clean alpha-phase Al₂O₃(0001) substrate after SiH₂I₂ adsorption, adsorbed without dissociation, 0.73/nm² by RPBE-D3//r2SCAN+rVV10 (remark: not checked against measurements; at best metastable, as a reacted form is lower in r2SCAN+rVV10) => adsorption energy (negative if bound) -1.36 eV